With WC, we obtain for C2Hf3P2Zr3 (space group Cm, #8) (remark: doubtful: it includes the strain energy of another functional's geometry) an energy of mixing from Zr3CP and Hf3CP in the Cmcm structure of 1.294 meV/atom.